[r2SCAN] tetragonal AuPd₃ in I4/mmm, No. 139: lattice constant a = 3.956 Å, lattice constant c = 7.951 Å
[r2SCAN] orthorhombic ZnTi₂N in Cmcm, No. 63: lattice constant a = 2.997 Å, lattice constant b = 16.25 Å, lattice constant c = 4.149 Å, density = 5.755 g/cm³, mean distance to the nearest neighbour = 2.169 Å, shortest distance between two atoms = 2.070 Å
[r2SCAN] orthorhombic MoTiW₂Si₄ in Pmm2, No. 25, Nb atom occupying a W lattice site (NbW) (site 3 of 4), 1 out of 8: lattice constant a = 3.145 Å, lattice constant b = 7.478 Å, lattice constant c = 10.08 Å, mean distance from the doped site to its 6 nearest neighbours = 2.621 Å, change in volume per atom = 0.248 %
[r2SCAN+rVV10] orthorhombic Mo₂TiWSe₈ in Imm2, No. 44: lattice constant a = 3.333 Å, lattice constant b = 25.92 Å, lattice constant c = 5.820 Å
[r2SCAN] hexagonal In₃Ti₂Hf₃ in P6₃/mcm, No. 193, Mg atom occupying an In lattice site (MgIn), 8.33% Mg-doped: lattice constant a = 8.273 Å, lattice constant c = 5.574 Å, mean distance from the doped site to its 11 nearest neighbours = 2.992 Å, change in volume per atom = -0.021 %
[r2SCAN] orthorhombic Ga₃Ca₅ in Fmmm, No. 69, Ba atom occupying a Ca lattice site (BaCa) (4-fold site), 1 out of 20: lattice constant a = 11.22 Å, lattice constant b = 11.22 Å, lattice constant c = 15.00 Å, mean distance from the doped site to its 4 nearest neighbours = 3.315 Å, change in volume per atom = 1.355 %
[r2SCAN] cubic yttrium hexaboride (YB₆) in Pm3̄m, No. 221, Pb atom occupying an Y lattice site (PbY), 1 out of 8: lattice constant a = 4.104 Å, mean distance from the doped site to its 24 nearest neighbours = 3.031 Å, change in volume per atom = 1.131 %
[r2SCAN] hexagonal Ga₂CoHf₆ in P6̄2m, No. 189, Mo atom occupying a Hf lattice site (MoHf) (13-fold site), 5.56% Mo-doped: lattice constant a = 7.683 Å, lattice constant c = 3.307 Å, mean distance from the doped site to its 13 nearest neighbours = 3.061 Å, change in volume per atom = -1.538 %
[r2SCAN] rhombohedral AlTi₂N in R3m, No. 160, Nb atom occupying a Ti lattice site (NbTi) (site 2 of 2), 1 out of 14: lattice constant a = 2.970 Å, lattice constant c = 20.64 Å, mean distance from the doped site to its 3 nearest neighbours = 2.167 Å, change in volume per atom = 0.503 %
[PBEsol] D03 GaFe₃, Al atom occupying a Fe lattice site (AlFe) (next to 8 Fe), 1 out of 24: lattice constant a = 5.672 Å, mean distance from the doped site to its 8 nearest neighbours = 2.462 Å, change in volume per atom = 0.235 %
[r2SCAN] trigonal RuNa₂F₆ in P3̄1m, No. 162: lattice constant a = 5.410 Å, lattice constant c = 4.641 Å
[r2SCAN] tetragonal AlRu₅Ti₄ in P4/mmm, No. 123, Hf atom occupying a Ti lattice site (HfTi) (14-fold site), 5% Hf-doped: lattice constant a = 3.064 Å, lattice constant c = 15.24 Å, mean distance from the doped site to its 14 nearest neighbours = 2.857 Å, change in volume per atom = 0.718 %
[r2SCAN] cubic SnCu₄Ag in F4̄3m, No. 216, Cd atom occupying a Sn lattice site (CdSn), 1 out of 4: lattice constant a = 6.978 Å, mean distance from the doped site to its 16 nearest neighbours = 2.915 Å, change in volume per atom = -0.024 %
[HSE06] monoclinic lanthanum oxyorthosilicate, Sc atom occupying a La lattice site (ScLa) (8-fold site), 1 out of 8: lattice constant a = 9.067 Å, lattice constant b = 7.645 Å, lattice constant c = 6.925 Å, change in volume per atom = -3.377 %
[r2SCAN] Ag2FeGeSe4 in Pm: lattice constant a = 6.812 Å, lattice constant b = 7.968 Å, lattice constant c = 7.295 Å
[PBEsol] orthorhombic CoMoNbTi in Imm2, No. 44: lattice constant a = 3.185 Å, lattice constant b = 4.250 Å, lattice constant c = 8.659 Å, density = 8.377 g/cm³, mean distance to the nearest neighbour = 2.656 Å, shortest distance between two atoms = 2.656 Å
[rVV10] MoVSe4 in P-3m1: lattice constant a = 3.366 Å, lattice constant c = 25.91 Å
[r2SCAN] orthorhombic Ti₂CaO₄ in Cmcm, No. 63, Fe atom occupying a Ca lattice site (FeCa), 1 out of 6: lattice constant a = 3.078 Å, lattice constant b = 9.693 Å, lattice constant c = 9.964 Å, mean distance from the doped site to its 6 nearest neighbours = 2.279 Å, change in volume per atom = -0.591 %
[r2SCAN] tetragonal Al₂Co₃Nb in P4/mmm, No. 123, Cd atom occupying an Al lattice site (CdAl), 1 out of 8: lattice constant a = 2.807 Å, lattice constant c = 9.462 Å, mean distance from the doped site to its 8 nearest neighbours = 2.545 Å, change in volume per atom = 2.463 %
[HSE06] Sn₂HfS₃Se₃, freestanding sheet: lattice constant a = 3.733 Å, lattice constant b = 19.50 Å, height between the outermost atoms = 3.093 Å
[r2SCAN] trigonal ordered Hf₁.₅Ti₁.₅CN₂ in P3m1, No. 156, Zr atom occupying a Hf lattice site (ZrHf) (site 3 of 3), 1 out of 12: lattice constant a = 3.139 Å, lattice constant c = 15.29 Å, mean distance from the doped site to its 6 nearest neighbours = 2.268 Å, change in volume per atom = 0.185 %
[r2SCAN] Pt3Si in Pnma: lattice constant a = 5.657 Å, lattice constant b = 7.569 Å, lattice constant c = 5.543 Å
[HSE06] rhombohedral ordered CdS₀.₇₅Se₀.₂₅ in R3m, No. 160, Zn atom occupying a Cd lattice site (ZnCd) (site 1 of 8), 1 out of 24: lattice constant a = 4.191 Å, lattice constant c = 82.27 Å, mean distance from the doped site to its 4 nearest neighbours = 2.399 Å, change in volume per atom = -0.985 %
[r2SCAN] monoclinic Cu₂Ni₃Co₅ in Pm, No. 6: lattice constant a = 2.456 Å, lattice constant b = 4.035 Å, lattice constant c = 10.97 Å